DFT results

HSE06 hybrid DFT predicts that the (100) surface of tetragonal Rb2N3I (P4/mbm) (6.2 Å thick film) has a surface energy γ of 0.13 J/m2. rev-vdW-DF2 gives the (100) surface of orthorhombic Pd3Ta (Pmmn) (6.8 Å thick film) (remark: doubtful: it includes the strain energy of another functional's geometry) a surface energy γ of 2.12 J/m2. PET-OMat-S (machine-learned potential) predicts that the (110) surface of tetragonal Cu2NiMo (P4mm) (5.5 Å thick film) has a surface energy γ of 2.19 J/m2. vdW-DF-C09 gives the (010) surface of trigonal NiCa2C2 (P-3m1) (6.6 Å thick film) (remark: doubtful: it includes the strain energy of another functional's geometry) a surface energy γ of 1.07 J/m2. HSEsol gives the (110) surface of Co2Ni3 (I4/mmm) (6.9 Å film) (remark: doubtful: it includes the strain energy of another functional's geometry) a surface energy γ of 1.98 J/m2. r2SCAN meta-GGA gives the (100) surface of tetragonal CuAgSb (I4/mmm) (8.3 Å thick film) a surface energy γ of 0.74 J/m2. r2SCAN meta-GGA predicts that the (001) surface of tetragonal Pd2Ta (I4/mmm) (8.4 Å thick film) has a surface energy γ of 2.23 J/m2. rev-vdW-DF2 gives the (0001) surface of hexagonal AlPdMg2 (P63/mmc) (17.2 Å thick film) (remark: doubtful: it includes the strain energy of another functional's geometry) a surface energy γ of 0.92 J/m2. HSE06 hybrid DFT predicts that the (11-20) surface of SrCa2Zn2Si2 (R-3m) (10.4 Å film) (remark: doubtful: it includes the strain energy of another functional's geometry) has a surface energy γ of 0.94 J/m2. PET-MAD-S 1.6 (machine-learned potential) predicts that the (110) surface of tetragonal AlRu4Ta2Ti (P4/mmm) (8.7 Å thick film) has a surface energy γ of 2.56 J/m2. r2SCAN meta-GGA gives the (010) surface of monoclinic CdPb5Se6 (C2/m) (19.1 Å thick film) a surface energy γ of 0.40 J/m2. MEAM (force field) predicts that the (11-20) surface of rhombohedral Al4Co3 (R3m) (4.1 Å thick film) has a surface energy γ of 1.50 J/m2.